DFT results

ZnMgS2 (P-4m2) | derived from HSE06 and from an estimate of the branch point (r2SCAN) | shifted BPE referenced to the bottom of the conduction band: -1.454 eV
PbGa2O4 (Ama2) | derived from HSE06 and from an estimate of the branch point (r2SCAN) | shifted BPE referenced to the bottom of the conduction band: -2.038 eV
SrCa2O3 (P-3m1) | derived from HSE06 and from an estimate of the branch point (r2SCAN) | shifted BPE referenced to the bottom of the conduction band: -1.801 eV
spinel In2ZnO4 (Fd-3m) | derived from HSE06 and from an estimate of the branch point (r2SCAN) | shifted BPE referenced to the bottom of the conduction band: 0.493 eV
Pb5Te4Se (I4/mmm) | derived from HSE06 and from an estimate of the branch point (r2SCAN+rVV10) | shifted BPE referenced to the bottom of the conduction band: -0.504 eV
Pb2O3 (P21/c) | derived from HSE06 and from an estimate of the branch point (r2SCAN) | shifted BPE referenced to the bottom of the conduction band: -0.343 eV
Zn3MgSe4 (I-42m) | derived from HSE06 and from an estimate of the branch point (r2SCAN) | shifted BPE referenced to the bottom of the conduction band: -0.924 eV
HgMgSe2 (Pmn21) | derived from HSE06 and from an estimate of the branch point (r2SCAN) | shifted BPE referenced to the bottom of the conduction band: 0.007 eV
SrGeS3 (P21/c) | derived from HSE06 and from an estimate of the branch point (r2SCAN+rVV10) | shifted BPE referenced to the bottom of the conduction band: -1.483 eV
Sn2HgMgP4 (I-4) | derived from HSE06 and from an estimate of the branch point (r2SCAN) | shifted BPE referenced to the bottom of the conduction band: -0.703 eV
BeZn4S5 (I-4m2) | derived from HSE06 and from an estimate of the branch point (r2SCAN) | shifted BPE referenced to the bottom of the conduction band: -1.895 eV
Zn8TeSe7 (F-43m) | derived from HSE06 and from an estimate of the branch point (r2SCAN) | shifted BPE referenced to the bottom of the conduction band: -0.774 eV